Computed values

r²SCAN predicts that AlCuLa2Se5 in Cmc2_1 has an EFG V_zz (Cu) of 3.75 ×10²¹ V/m², an EFG asymmetry parameter η at the Cu site of 0.03, a Cu quadrupolar coupling constant C_Q (absolute value) of 20.0 MHz, a highest zero-field quadrupole resonance frequency of the Cu nuclei of 9.99 MHz, an EFG V_zz (Al) of -0.32 ×10²¹ V/m² and an EFG asymmetry parameter η at the Al site of 0.26. r²SCAN predicts that Ag3CaF6 in Cmmm has an EFG V_zz (Ca) of 2.53 ×10²¹ V/m², an EFG asymmetry parameter η at the Ca site of 0.94, a Ca quadrupolar coupling constant C_Q (absolute value) of 2.50 MHz and a highest zero-field quadrupole resonance frequency of the Ca nuclei of 0.485 MHz. r²SCAN gives Y2Pt4GaAl in P-3m1 an EFG V_zz (Y) of -4.62 ×10²¹ V/m², an EFG asymmetry parameter η at the Y site of 0.00, an EFG V_zz (Ga) of 8.09 ×10²¹ V/m², an EFG asymmetry parameter η at the Ga site of 0.00, a Ga quadrupolar coupling constant C_Q (absolute value) of 33.4 MHz and a highest zero-field quadrupole resonance frequency of the Ga nuclei of 16.7 MHz. r2SCAN+U gives TlZnCrF6 in P312 an EFG V_zz (Tl) of -8.06 ×10²¹ V/m², an EFG asymmetry parameter η at the Tl site of 0.00, an EFG V_zz (Zn) of 1.86 ×10²¹ V/m², an EFG asymmetry parameter η at the Zn site of 0.00, a Zn quadrupolar coupling constant C_Q (absolute value) of 5.48 MHz and a highest zero-field quadrupole resonance frequency of the Zn nuclei of 1.64 MHz. r²SCAN predicts that ZnC4O4·2H2O in C2/c has an EFG V_zz (Zn) of 3.62 ×10²¹ V/m², an EFG asymmetry parameter η at the Zn site of 0.87, a Zn quadrupolar coupling constant C_Q (absolute value) of 10.7 MHz and a highest zero-field quadrupole resonance frequency of the Zn nuclei of 2.89 MHz. r2SCAN+rVV10 predicts that Y6BTe5 in C2/m has an EFG V_zz (B) of 0.06 ×10²¹ V/m², an EFG asymmetry parameter η at the B site of 0.88, a B quadrupolar coupling constant C_Q (absolute value) of 0.054 MHz and a highest zero-field quadrupole resonance frequency of the B nuclei of 0.030 MHz. r2SCAN+U predicts that Fe3B7O13I (Fe-I boracite) in R3c has an EFG V_zz (Fe) of 15.2 ×10²¹ V/m², an EFG asymmetry parameter η at the Fe site of 0.70, an EFG V_zz (I) of 3.25 ×10²¹ V/m², an EFG asymmetry parameter η at the I site of 0.22, an I quadrupolar coupling constant C_Q (absolute value) of 54.0 MHz and a highest zero-field quadrupole resonance frequency of the I nuclei of 16.0 MHz. r²SCAN gives SrYCuSe2S in Cmcm an EFG V_zz (S) of 4.74 ×10²¹ V/m², an EFG asymmetry parameter η at the S site of 0.70, a S quadrupolar coupling constant C_Q (absolute value) of 7.95 MHz and a highest zero-field quadrupole resonance frequency of the S nuclei of 4.29 MHz. r²SCAN gives Ta2WMo2Si3 in Ibam an EFG V_zz (Mo) of -6.05 ×10²¹ V/m², an EFG asymmetry parameter η at the Mo site of 0.89, a Mo quadrupolar coupling constant C_Q (absolute value) of 3.22 MHz and a highest zero-field quadrupole resonance frequency of the Mo nuclei of 0.867 MHz. r²SCAN predicts that Zn2AgY2 in C2/m has an EFG V_zz (Ag) of 10.1 ×10²¹ V/m² and an EFG asymmetry parameter η at the Ag site of 0.59. r²SCAN predicts that KLaZrO4 in P-421m has an EFG V_zz (K) of -0.39 ×10²¹ V/m², an EFG asymmetry parameter η at the K site of 0.78, a K quadrupolar coupling constant C_Q (absolute value) of 0.564 MHz, a highest zero-field quadrupole resonance frequency of the K nuclei of 0.309 MHz, an EFG V_zz (La) of -11.5 ×10²¹ V/m² and an EFG asymmetry parameter η at the La site of 0.60. r²SCAN gives NbHfSi in P4/nmm an EFG V_zz (Hf) of -16.1 ×10²¹ V/m², an EFG asymmetry parameter η at the Hf site of 0.00, a Hf quadrupolar coupling constant C_Q (absolute value) of 1313 MHz, a highest zero-field quadrupole resonance frequency of the Hf nuclei of 281 MHz, an EFG V_zz (Nb) of -2.04 ×10²¹ V/m² and an EFG asymmetry parameter η at the Nb site of 0.00. r²SCAN predicts that AgPd2Ca2 in Immm has an EFG V_zz (Ca) of -1.84 ×10²¹ V/m², an EFG asymmetry parameter η at the Ca site of 0.97, a Ca quadrupolar coupling constant C_Q (absolute value) of 1.82 MHz, a highest zero-field quadrupole resonance frequency of the Ca nuclei of 0.350 MHz, an EFG V_zz (Ag) of 10.6 ×10²¹ V/m² and an EFG asymmetry parameter η at the Ag site of 0.87. r2SCAN+U gives Li2FeP2O8 in P-1 an EFG V_zz (Li) of -0.097 ×10²¹ V/m², an EFG asymmetry parameter η at the Li site of 0.46, a Li quadrupolar coupling constant C_Q (absolute value) of 0.094 MHz, a highest zero-field quadrupole resonance frequency of the Li nuclei of 0.049 MHz, an EFG V_zz (Fe) of 1.57 ×10²¹ V/m² and an EFG asymmetry parameter η at the Fe site of 0.92. r²SCAN gives Al2ZnTi6 in C2/m an EFG V_zz (Zn) of 2.90 ×10²¹ V/m², an EFG asymmetry parameter η at the Zn site of 0.80, a Zn quadrupolar coupling constant C_Q (absolute value) of 8.55 MHz, a highest zero-field quadrupole resonance frequency of the Zn nuclei of 2.34 MHz, an EFG V_zz (Al) of -1.01 ×10²¹ V/m² and an EFG asymmetry parameter η at the Al site of 0.57. r²SCAN gives NbO5As in P4/n an EFG V_zz (Nb) of -0.89 ×10²¹ V/m², an EFG asymmetry parameter η at the Nb site of 0.00, a Nb quadrupolar coupling constant C_Q (absolute value) of 6.88 MHz, a highest zero-field quadrupole resonance frequency of the Nb nuclei of 1.15 MHz, an EFG V_zz (As) of 3.46 ×10²¹ V/m² and an EFG asymmetry parameter η at the As site of 0.00. r²SCAN predicts that Pt2PdLa2 in Immm has an EFG V_zz (La) of -7.88 ×10²¹ V/m², an EFG asymmetry parameter η at the La site of 0.64, a La quadrupolar coupling constant C_Q (absolute value) of 39.2 MHz, a highest zero-field quadrupole resonance frequency of the La nuclei of 8.04 MHz, an EFG V_zz (Pd) of 16.1 ×10²¹ V/m² and an EFG asymmetry parameter η at the Pd site of 0.64. r²SCAN gives CoYSb2 in P4/nmm an EFG V_zz (Y) of -2.18 ×10²¹ V/m², an EFG asymmetry parameter η at the Y site of 0.16, an EFG V_zz (Co) of -2.45 ×10²¹ V/m², an EFG asymmetry parameter η at the Co site of 0.65, a Co quadrupolar coupling constant C_Q (absolute value) of 24.9 MHz and a highest zero-field quadrupole resonance frequency of the Co nuclei of 5.10 MHz. r²SCAN gives Bi2PtPd8 in Immm an EFG V_zz (Bi) of -12.1 ×10²¹ V/m², an EFG asymmetry parameter η at the Bi site of 0.40, a Bi quadrupolar coupling constant C_Q (absolute value) of 123 MHz and a highest zero-field quadrupole resonance frequency of the Bi nuclei of 20.2 MHz. r²SCAN predicts that PtHoSi in Pnma has an EFG V_zz (Si) of 2.50 ×10²¹ V/m² and an EFG asymmetry parameter η at the Si site of 0.12. r²SCAN predicts that CoNaCs2H6 in P-3m1 has an EFG V_zz (Cs) of 10.7 ×10²¹ V/m², an EFG asymmetry parameter η at the Cs site of 0.00, a Cs quadrupolar coupling constant C_Q (absolute value) of 0.884 MHz, a highest zero-field quadrupole resonance frequency of the Cs nuclei of 0.189 MHz, an EFG V_zz (Na) of -3.73 ×10²¹ V/m² and an EFG asymmetry parameter η at the Na site of 0.00. r²SCAN predicts that RuCoSc6 in I4/mmm has an EFG V_zz (Co) of 1.28 ×10²¹ V/m², an EFG asymmetry parameter η at the Co site of 0.00, a Co quadrupolar coupling constant C_Q (absolute value) of 13.0 MHz, a highest zero-field quadrupole resonance frequency of the Co nuclei of 2.79 MHz, an EFG V_zz (Ru) of 0.69 ×10²¹ V/m² and an EFG asymmetry parameter η at the Ru site of 0.00. r²SCAN gives Ba2Pd6CuSb in C2/m an EFG V_zz (Ba) of 1.79 ×10²¹ V/m², an EFG asymmetry parameter η at the Ba site of 0.33, a Ba quadrupolar coupling constant C_Q (absolute value) of 10.2 MHz, a highest zero-field quadrupole resonance frequency of the Ba nuclei of 5.19 MHz, an EFG V_zz (Cu) of -5.65 ×10²¹ V/m² and an EFG asymmetry parameter η at the Cu site of 0.29. r²SCAN predicts that double perovskite OsYBa2O6 has an EFG V_zz (O) of 4.93 ×10²¹ V/m², an EFG asymmetry parameter η at the O site of 0.05, an O quadrupolar coupling constant C_Q (absolute value) of 3.05 MHz and a highest zero-field quadrupole resonance frequency of the O nuclei of 0.916 MHz.